gas-phase dissociative ionization e⁻ + GaMe(AsH3) → GaMe⁺ + AsH3 + 2 e⁻ / CCSD(T)//ωB97X-D3(BJ) (remark: not checked against measurements) / thermochemical threshold energy at 0 K 7.95 eV
electron-induced heterolytic cleavage XeF$_3$ → XeF$_2$⁺ + F⁻ in the gas phase / PBE0-D3(BJ)//ωB97X-D3(BJ) (remark: not checked against measurements) / thermochemical threshold energy at 0 K 9.26 eV
gas-phase dissociative ionization e⁻ + BMe2(StBu) → BMe(StBu) + CH3⁺ + 2 e⁻ / B2GP-PLYP-D3(BJ)//ωB97X-D3(BJ) (remark: not checked against measurements) / thermochemical threshold energy at 0 K 13.87 eV
gas-phase dissociative electron attachment e⁻ + ZrCpMe → ZrCp⁻ + CH3 / B2GP-PLYP-D3(BJ)//ωB97X-D3(BJ) (remark: not checked against measurements) / thermochemical threshold energy at 0 K 2.48 eV
dissociative electron attachment to gas-phase WCl$_4$ yielding Cl⁻ and WCl$_3$ / PBE0-D3(BJ)//ωB97X-D3(BJ) (remark: not checked against measurements) / thermochemical threshold energy at 0 K 0.32 eV
gas-phase dissociative ionization e⁻ + Ir(allyl)(CO)2 → Ir(CO)2 + allyl⁺ + 2 e⁻ / B2GP-PLYP-D3(BJ)//ωB97X-D3(BJ) (remark: not checked against measurements) / thermochemical threshold energy at 0 K 11.63 eV
dissociative ionization of gas-phase CHF=CF by electron impact to give F⁺ + C$_2$HF + 2e⁻, parent molecule: 1,2-difluorovinyl radical / CCSD(T)//ωB97X-D3(BJ) (remark: not checked against measurements) / thermochemical threshold energy at 0 K 19.62 eV
gas-phase dissociative electron attachment e⁻ + Hf(iPr)Cl3 → Hf(iPr)Cl2 + Cl⁻ / ωB97M-V//ωB97X-D3(BJ) (remark: not checked against measurements) / thermochemical threshold energy at 0 K 1.91 eV
gas-phase ion-pair formation e⁻ + SnH2Me → SnHMe⁺ (rearranged) + H⁻ + e⁻ / ωB97M-V//ωB97X-D3(BJ) (remark: not checked against measurements) / thermochemical threshold energy at 0 K 8.38 eV
the gas-phase dissociative electron attachment e⁻ + MnO3Cl → MnO2Cl⁻ + O / B2GP-PLYP-D3(BJ)//ωB97X-D3(BJ) (remark: not checked against measurements; the double hybrid and the other functionals disagree; a ground state's spin is unsure; spin-contaminated) / thermochemical threshold energy at 0 K 4.55 eV
gas-phase dissociative ionization e⁻ + Nb(NtBu)(OH)3 → Nb(NtBu)(OH)2 + OH⁺ + 2 e⁻ / B2GP-PLYP-D3(BJ)//ωB97X-D3(BJ) (remark: not checked against measurements) / thermochemical threshold energy at 0 K 18.02 eV
the gas-phase ion-pair formation e⁻ + YMeCl2 → YCl2⁺ + CH3⁻ + e⁻ / ωB97M-V//ωB97X-D3(BJ) (remark: not checked against measurements) / thermochemical threshold energy at 0 K 9.48 eV